amorphous In-Ga-Zn-O (In:Ga:Zn = 2:3:1), Ga atom (neighbours O at 1.87, 1.96, 1.97, 1.98 and 2.05 Å; nearest metal In at 3.04 Å; 3.98 Å from the defect) at an O vacancy (charge +2; the missing O was bonded to 4 In; nearest metals In at 2.0 Å, In at 2.3 Å, In at 2.3 Å, In at 2.4 Å and Ga at 3.8 Å) / r2SCAN (remark: not checked against measurements; a learned potential made the glass; includes a lasting rearrangement of the glass; without the cell's charged background, about 0.2 eV higher per unit of positive charge; with the core hole its sign may differ) / initial-state Ga 1s core-level binding energy shift relative to the Ga average in the defect-free film: 0.43 eV / initial-state ΔBE(Ga 1s) vs. the same atom without the defect: 0.44 eV
orthorhombic Nb5B6 (niobium boride) (Cmmm, orthorhombic), axes labelled so that a is shorter than b / RPBE (remark: not checked against measurements) / areal ballistic conductance for transport normal to the (111) plane: 0.579 ×10¹⁵ S/m² / average Sharvin conductance per unit area over all plane orientations: 0.592 ×10¹⁵ S/m²
MoS2 (molybdenum sulfide), recoil event initiated on the sulfur sublattice, 2H phase, CN = 3 (Mo), 150-atom supercell, T = 0 K, r2SCAN+rVV10 lattice parameters, v₀ ∥ [0.8 -1 0.2 -0.14], 60° from a bond axis, miss distance 1.4 Å to the S atom 2.8 Å ahead, single MD trajectory, 13.1 eV PKA / r²SCAN molecular dynamics / displacement of the primary knock-on atom from its lattice site at 39.86 fs: 2.64 Å / displacement of the primary knock-on atom from its lattice site at 58.88 fs: 3.49 Å / displacement of the primary knock-on atom from its lattice site at 89.54 fs: 4.10 Å / displacement of the primary knock-on atom from its lattice site at 132.98 fs: 4.46 Å / displacement of the primary knock-on atom from its lattice site at 198.81 fs: 5.80 Å / displacement of the primary knock-on atom from its lattice site at 294.36 fs: 5.32 Å
amorphous InGaZnO4 with 6.9 OH per nm², band of the antisymmetric deformation of SiH3 bonded to O (the lower in wavenumber of 2 such; one mode per cell) at the reacting site before the step O-SiH3* + H2O → O-SiH2(OH)* + H2 (earlier: SiH3(NiPr2) binds at O-H and loses NiPr2 as HNiPr2), 1.2 nm² cell / PBEsol (remark: such values missed their lab check in r2SCAN+rVV10; one small patch, and a learned potential made the glass) / harmonic vibrational frequency: 882 cm-1
bare MgO(100), ordered monolayer of the sulfonic acid C6H6O3S (R-SO3H → RSO3* + H*, R = phenyl, H* on a surface anion), 4.55 molecules per nm², 2 per cell / rev-vdW-DF2 (remark: this kind of calculation missed its lab check; such changes were mostly too negative) / WF shift vs. uncoated substrate (flat-band vacuum-level step): 0.12 eV
α-Al2O3, W_Al, spin-polarized, total moment 0 μB at charge state -3 and 1 μB at charge state -4 / HISS (remark: one charge is never the lowest (negative U); an unsure charge correction; one vibration describes it poorly; a lower state was found; from an extrapolated curve; such values missed their lab check) / Huang–Rhys factor in charge state -4, starting from the geometry of charge state -3: 57
one S atom on free-standing monolayer 1H-WS2 with two S vacancies, one in each face and as close as they can be / RPBE-D3(0) on r²SCAN+rVV10 geometries (remark: barely checked against measurements) / energy required to remove the atom from its most stable site to the free-atom state: 5.56 eV / deepest-site energy referenced to an adatom on the defect-free sheet: -3.70 eV
amorphous HfO2 surface at a coverage of 6.7 F atoms per nm², C atom (bonded to 3 H and Al, and to Hf of the surface) of intact adsorbed AlMe3, at a coverage of 0.84/nm² / PBEsol ΔSCF on r²SCAN+rVV10 geometries (remark: not checked against measurements; one small patch, and a learned potential made the glass; the surface is metastable, as it has a lower form) / C 1s binding energy shift relative to C bonded to 3 H and Al in gas-phase trimethylaluminum: -0.34 eV
gaseous Y(EtCp)3, name: tris(ethylcyclopentadienyl)yttrium / binary-encounter-Bethe (BEB) theory on G0W0 levels//ωB97X-D3(BJ) (remark: not checked against measurements) / total electron-impact ionization cross section at 50 eV: 57.5 Å² / total electron-impact ionization cross section at 70 eV: 60.0 Å² / total electron-impact ionization cross section at 100 eV: 57.7 Å² / total electron-impact ionization cross section at 200 eV: 45.0 Å² / total electron-impact ionization cross section at 500 eV: 26.1 Å² / total electron-impact ionization cross section at 1000 eV: 15.7 Å²
Sc in place of one Al atom in the top plane of the Al-terminated Al3Ta(110) surface / rev-vdW-DF2 (remark: this method missed its lab check on pure metals) / Sc-for-Al substitution energy vs. solid scandium and aluminum: 0.40 eV / ΔE_seg (this site minus the equivalent site at 5.3 Å depth): -0.58 eV
tetragonal WSi2 (tungsten silicide) (I4/mmm, tetragonal), Cl bound to the W vacancy, Cl neighboring 5 Si, incl. W vacancy formation, μ_Cl from HCl with H2 as product, μ_W from pure W / r²SCAN+rVV10 on rescaled r²SCAN geometries (remark: not checked against measurements; vacancy energies converge slowly with the cell's size in this crystal) / solution energy E_sol excluding zero-point energy: 6.86 eV / solution energy including r2SCAN zero-point energy: 6.87 eV
α-cristobalite SiO2(101) with 2.4 OSiMe3 and 2.4 OH per nm², band of the Hf-Cl stretch of Cl bonded to Hf (2 modes per cell) at the reacting site after the step O-H* + HfCl4 → O-HfCl3* + HCl, 1.6 nm² cell / PBEsol (remark: such values missed their lab check in r2SCAN+rVV10; one of several forms of this termination; the product may have lower forms; less sure, as it couples to atoms that were held) / intensity-weighted average harmonic wavenumber: 380 cm-1